| crystal | symmetry | theory | result |
|---|---|---|---|
| Br1 Cl3 Fr1 | P1 | r2SCAN+rVV10 | mean Fr Bader volume 42.4 Å3; mean Br Bader volume 32.6 Å3; mean Cl Bader volume 31.6 Å3 |
| La3Rh4As4 | Immm | r²SCAN | mean La Bader volume 20.9 Å3; mean Rh Bader volume 19.9 Å3; mean As Bader volume 20.1 Å3 |
| Ge1 Ir4 Sb3 Sr2 | P4̄m2 | r²SCAN | mean Sr Bader volume 17.8 Å3; mean Ir Bader volume 24.3 Å3; mean Ge Bader volume 16.6 Å3; mean Sb Bader volume 20.9 Å3 |
| silver rhodium sulfide (AgRh₅S₈) | F4̄3m | r²SCAN | mean Ag Bader volume 20.3 Å3; mean Rh Bader volume 15.1 Å3; mean S Bader volume 19.0 Å3 |
| Ca-Rh-Pd compound Ca₈Rh₂Pd | Cm | r²SCAN | mean Ca Bader volume 19.6 Å3; mean Rh Bader volume 58.7 Å3; mean Pd Bader volume 52.5 Å3 |
| Pb2 S5 Sb2 | Pnma | r2SCAN+rVV10 | mean Pb Bader volume 24.2 Å3; mean Sb Bader volume 21.9 Å3; mean S Bader volume 26.8 Å3 |
| Ba-Au-Zn compound BaAu₄Zn₆ | P6̄m2 | r²SCAN | mean Ba Bader volume 24.7 Å3; mean Au Bader volume 23.8 Å3; mean Zn Bader volume 14.3 Å3 |
| copper manganese gallium selenide (Cu₃MnGa₂Se₆) | Fdd2 | r²SCAN | mean Cu Bader volume 15.0 Å3; mean Mn Bader volume 14.7 Å3; mean Ga Bader volume 14.8 Å3; mean Se Bader volume 29.1 Å3 |
| UTiF7 | P21 | r2SCAN+U | mean U Bader volume 15.8 Å3; mean Ti Bader volume 8.1 Å3; mean F Bader volume 15.3 Å3 |
| NaY2TaO6 | R3 | r²SCAN | mean Na Bader volume 8.1 Å3; mean Y Bader volume 12.9 Å3; mean Ta Bader volume 9.2 Å3; mean O Bader volume 15.4 Å3 |
| hafnium tantalum selenide (HfTaSe₄) | P2/m | r2SCAN+rVV10 | mean Hf Bader volume 12.9 Å3; mean Ta Bader volume 13.7 Å3; mean Se Bader volume 29.4 Å3 |
| calcium palladium phosphide (Ca₂Pd₆P) | R3̄m | r²SCAN | mean Ca Bader volume 12.4 Å3; mean Pd Bader volume 19.7 Å3; mean P Bader volume 13.0 Å3 |